Computed values

Compound	Symmetry	Case	Theory	Remark	Result
KAgCl3	R-3c	-0.8% biaxial strain in the (0001) plane	r2SCAN meta-GGA	-	calculated band gap 0.00 eV
orthorhombic Pt2Cu7	Immm	-	MACE-MPA-0 (machine-learned potential)	-	energy of formation -0.05 eV per atom
triclinic HfZr2S5Te	P1	(001) plane strained biaxially by +2%	CHGNet 0.3.0+D3(BJ) (machine-learned potential)	-	energy relative to the unstrained cell 3.335 meV/atom; mean in-plane stress, positive in tension 1.116 GPa
triclinic AlPS2Se2	P1	-	r²SCAN+D3(BJ)	-	energy of formation -0.61 eV per atom
tetragonal BaAgPS4	I-4	-	PBEsol+D3	doubtful: it relaxed to a cell whose proportions differ from the given one's by over 8%	hole mass (harmonic mean over directions) 2.296 m_e
tetragonal Ca2TaIr4Si3	P-4m2	-	r2SCAN meta-GGA	-	lattice constant a 4.099 Å; lattice constant c 10.41 Å; density 10.58 g/cm³; mean distance to the nearest neighbour 2.589 Å
FePtNi14	Amm2	-0.75% biaxial strain in the (100) plane	EAM (force field)	-	volume 11.0 Å³ per atom
orthorhombic Ba4AsI5	Immm	-	SOGGA	-	shear modulus (Hill average) 9.42 GPa; Young's modulus (Hill average) 23.95 GPa; Poisson's ratio (Hill average) 0.271; longitudinal speed of sound in a polycrystal 2.514 km/s; transverse speed of sound in a polycrystal 1.410 km/s